DFT results

Compound; Case; Functional; Remark; Result
*RhH(PF₃)₃ → *Rh(PF₃)₃ + *H on the Al/Rh-terminated RhAl(110) facet; -; harmonic transition-state theory on r2SCAN+rVV10//rev-vdW-DF2; the same calculation in rev-vdW-DF2 missed its lab check on barriers; "log₁₀ of the forward rate constant k_f (s⁻¹) at 200 °C 12.3; log₁₀ of the forward rate constant k_f (s⁻¹) at 300 °C 12.5; log₁₀ of the forward rate constant k_f (s⁻¹) at 400 °C 12.6; log10 of the backward rate constant in site⁻¹ s⁻¹ at 300 °C and unit coverages 10.3"
aqueous cleavage of the Si-O bond of Si(OH)-O at a bridgehead of the cage Si(OSiH2O)3SiH (a cluster model of SiO2) by acid hydrolysis with H3O⁺; 3 additional explicit water molecules, 1 M etchant, associative mechanism; PBE0-D3(BJ)/SMD//B3LYP-D4; "this method missed its lab check; the change with temperature is unreliable; probably too high, as the hydronium must stay beside the bond"; "log10 k (Eyring, per bond, k in s⁻¹, 80 °C, 1 M etchant) -2.5; log10 k (Eyring, per bond, k in s⁻¹, 160 °C, 1 M etchant) -1.7"
fluorinated (010)-oriented beta-phase Ga₂O₃, fluorine areal density 11.6×10¹⁴ cm⁻²; "ligand transfer F* + SiCl4 → Cl* + SiFCl3, which hands Cl to a top Ga atom (originally bonded to 3 F and 2 O; already with 2 Cl in place of as many F), 1.37 nm² surface cell"; RPBE//r2SCAN+rVV10; "r2SCAN+rVV10 missed its lab check on barriers; the surface is metastable, as it has a lower form"; "barrier height measured from the adsorbed state 2.20 eV; transition-state energy relative to the separated reactants 2.86 eV; overall barrier height with desorption, max(E_j − E_i) for state j after state i 2.86 eV"
NO adsorbed on hydroxylated anatase TiO2(001), with 4.7 terminal OH per nm²; coverage 0.78 per nm², intact; r2SCAN+rVV10; the real surface's reconstruction is left out; "shortest N_ads–Ti_surf bond distance 2.55 angstrom; largest adsorption-induced change in N-O bond length -0.008 angstrom"
Ru(0001) with one hcp-bound O atom per four top-layer Ru atoms (2×2 periodicity); adsorbed product of the step Ru(EtCp)2 → Ru(EtCp)* + EtCp*, adsorption density 0.99 nm⁻²; r2SCAN on r2SCAN+rVV10 geometries; the product may have lower forms; work function (WF) of the surface with the adsorbed species 3.52 eV
perovskite BaTiO3 with 2 Zr for Ti in 8 formula units; one quasi-random cell, stress-free, space group Cm; r2SCAN+rVV10; not checked against measurements; "O character of the VBM 0.99; fraction of Ti character at the bottom of the conduction band 0.82; fraction of Zr character at the bottom of the conduction band 0.09; fraction of O character at the bottom of the conduction band 0.07"
MoI₂ adsorbed on the (110) facet of Mo₅Si₃ with Si as the terminating layer; -; rev-vdW-DF2; this method missed its lab check; formation energy w.r.t. Mo(s) + HI(g) + H₂(g) -3.54 eV
Mo(110) + 5.4 Cl nm⁻² (terrace); etch step *MoO2 + *Cl → MoO2Cl(g) (the Mo is an adatom, and takes Cl from the terrace), 1.12 nm² surface cell; r2SCAN+rVV10; "not checked against measurements; the initial surface has a lower form"; E_rxn to the adsorbed product (lowest-energy configuration found) -0.28 eV
the reaction SiH2I* → SiH2* + I* on Mo/Si-terminated tetragonal MoSi2(110); -; harmonic transition-state theory on optB88-vdW//rev-vdW-DF2; the same calculation in rev-vdW-DF2 missed its lab check on barriers; "log₁₀ of the forward rate constant k_f (s⁻¹) at 200 °C 10.4; log₁₀ of the forward rate constant k_f (s⁻¹) at 300 °C 10.9; log₁₀ of the forward rate constant k_f (s⁻¹) at 400 °C 11.2; log10 of the backward rate constant in site⁻¹ s⁻¹ at 300 °C and unit coverages 8.1"
Ru(EtCp)2 adsorbed on Ge(100)-(2×1), with one H on each dimer atom; adsorbed as the whole molecule, 0.78 per square nanometre; RPBE-D3//r2SCAN+rVV10; not checked against measurements; adsorbate binding energy E_b (more negative = stronger binding) -0.62 eV
the gas-phase ion-pair formation e⁻ + SiF2(NH2) → SiF(NH2)⁺ + F⁻ + e⁻; -; B2GP-PLYP-D3(BJ)//ωB97X-D3(BJ); not checked against measurements; thermochemical threshold E_th(0 K) 10.41 eV
In-As bond breaking by OH⁻(aq) in InAs modeled as an In(OH)₂(H₂O)-AsH₂ cluster; 3 additional explicit water molecules, 1 M etchant, hydrolysis; B3LYP-D4/C-PCM; "this method missed its lab check; the metal has fewer neighbors than in many solids, so may react far more easily than its film; the metal may hold too few waters; ωB97M-V's barriers on metals are below measured ones"; Gibbs free energy at 25 °C of the upper point relative to the lower point (points taken from the ωB97M-V barrier) 129.0 kJ/mol
monoclinic HfO₂(1̄11) hydroxylated to 2.3 bridged and 2.3 terminal OH groups/nm²; "surface Hf atom (bonded to 6 O, and to O of the adsorbate; 1.8 Å below the adsorbate-free surface's top heavy atom; one of 2 alike) beside the adsorbed product of the step OH* + MeSO3H → O3SMe* + H2O, adsorption density 0.76 nm⁻²"; PBEsol ΔSCF on r2SCAN+rVV10 geometries; "its lab check passed, but had no case like this; its calibration, in a metal, may not carry over; the product may have lower forms; less sure for a transition metal in a compound"; Hf 4f7/2 core ionization energy (relative to the vacuum level of the surface with no adsorbate, calibrated using one experimental peak) 21.11 eV
reaction [Sr(H₂O)₉]²⁺ + NO₃⁻ ⇌ [Sr(NO₃)(H₂O)₈]⁺ + H₂O in aqueous solution; ligand, in any protonation state: nitrate; ωB97M-V/C-PCM//B3LYP-D4 with no outer waters; the same calculation in ωB97M-V/SMD missed its lab check; base-10 logarithm of the binding constant K at 25 °C 0.3
low-density amorphous structure of InGaZnO₄ at 5.24 grams per cubic centimetre; "O atom (bonded to 3 In and 1 Zn; to 2 In and 2 Zn without the defect; 3.03 Å from the defect) at an O vacancy holding one H (charge -1; as H on metal; the missing O was bonded to 2 In and 1 Zn; nearest metals In at 1.6 Å, In at 1.8 Å, Zn at 2.2 Å, Zn at 2.6 Å and In at 3.4 Å)"; HSE06 on r2SCAN geometries; "such values missed their lab check; a learned potential made the glass; metals trap two of the electrons, and in HSE06 such forms are almost never as stable as charge +1"; ¹⁷O quadrupolar coupling constant C_Q 2.34 MHz
gas-phase dissociation Al(SiMe3)Cl2⁺ → Al(SiMe3)Cl⁺ (rearranged) + Cl; -; ωB97M-V//ωB97X-D3(BJ); not checked against measurements; reaction energy for dissociation at 0 K 2.12 eV
gaseous SbMe2(NHMe); name: dimethyl(methylamido)antimony; ωB97M-V//ωB97X-D3(BJ); -; "contribution of nitrogen 2p atomic orbitals to the molecular orbital that loses an electron on vertical ionization 62 %; contribution of antimony 5p atomic orbitals to the molecular orbital that loses an electron on vertical ionization 13 %; contribution of carbon 2p atomic orbitals to the molecular orbital that loses an electron on vertical ionization 10 %; contribution of hydrogen 1s atomic orbitals to the molecular orbital that loses an electron on vertical ionization 9 %; root-mean-square radius of the orbital emptied on vertical ionisation 1.8 angstrom"
In-Ga-Zn oxide (amorphous, 1:3:2 metal atomic ratio); "Ga atom (neighbours O at 1.80, 1.81, 1.89 and 1.89 Å; nearest metal Ga at 3.09 Å; 2.49 Å from the defect) at interstitial H (charge 0; as H on metal; nearest metals Zn at 1.9 Å, Zn at 2.5 Å, Ga at 2.5 Å, Zn at 2.7 Å and Ga at 3.0 Å)"; HSE06 on r2SCAN geometries; "a learned potential made the glass; the structure isn't a minimum in HSE06; this form is never the stable one in HSE06"; "l = 0 component of the spin population in the atom's PAW augmentation sphere -0.003 electrons; on-site p spin magnetisation within the PAW radius -0.004 electrons; d-projected spin population within the atomic PAW sphere 0.000 electrons"
wurtzite indium nitride; Si replacing N (SiN); r2SCAN with HSE06 band edges; "a further charge may be stable; this method missed its lab check"; "most positive thermodynamically stable charge state 4 e; lower limit of the stable charge states 3 e"
CF3 adsorbed on Ir(111); -; r2SCAN+rVV10//rev-vdW-DF2; the same calculation in rev-vdW-DF2 missed its lab check; formation energy relative to HF(g), CH₄(g) and H₂(g) 1.86 eV
methylated a-SiO₂ representing SiOCH, with surface densities of 2.8 nm⁻² for Si-CH₃ and 1.4 nm⁻² for OH; "reaction O-[C4H12NSi]* + Ru(EtCp)(NC4H4) → O-Ru(NC4H4)* + [C4H12NSi]EtCp (Ru(EtCp)(NC4H4) = (ethylcyclopentadienyl)(pyrrolyl)ruthenium) at a full inhibitor layer of bis(dimethylamino)dimethylsilane (bound by SiMe2(NMe2)2 + H* → SiC4H12N* + C2H7N; 0.7 per nm²), 1.45 nm² supercell"; optB88-vdW//r2SCAN+rVV10; "not checked against measurements; one patch of a glass that a learned potential made; the slab may have a lower form"; "energy change of reaction from isolated reactants to adsorbed products 2.35 eV; energy of the separated products relative to the separated reactants 3.68 eV"
amorphous Ta₂O₅ with 4.7 OH per 100 Å² of surface; "reaction O-H* + Ru(EtCp)2 → O-Ru(EtCp)* + EtCpH (Ru(EtCp)2 = bis(ethylcyclopentadienyl)ruthenium) at a full inhibitor layer of butylphosphonic acid (bound by BuPO3H2 + OH* → PC4H10O3* + H2O; 4.7 per nm²), less one molecule per cell,, 1.27 nm² supercell"; r2SCAN+rVV10; "not checked against measurements; from a constrained structure, not a true saddle; one patch of a glass that a learned potential made; the reference layer relaxed to a lower form; the slab has a lower form"; "transition-state energy relative to the separated reactants 2.20 eV; barrier height measured from the adsorbed state 2.94 eV; inhibitor-induced shift in transition-state energy (inhibited minus uninhibited surface, each at its best site) 2.06 eV"
gas-phase reaction WF6(NMe3) → WF6 + NMe3; -; PBE0-D3(BJ); -; "d_reactant(W-N), leaving ligand 2.449 angstrom; total Wiberg-Mayer bond order to the dissociating ligand 0.37; k_rel (relaxed force constant) of the bond undergoing dissociation 71 N/m; Bader fragment charge of the leaving ligand before dissociation 0.24 e; ΔE_elec for dissociation into unrelaxed fragments 167 kJ/mol"
gaseous tris(acetylacetonato)gallium (Ga(acac)3); "O atom (bonded to C and Ga; one of 6 alike), isolated gas-phase molecule"; PBEsol ΔSCF on r2SCAN+rVV10 geometries; its lab check passed, but lacked some of these elements; "O 1s binding energy (referenced to the vacuum level, calibrated to one measured line) 536.89 eV; O 1s chemical shift referenced to the oxygen atom bonded to 2 H in the free H₂O molecule -3.01 eV"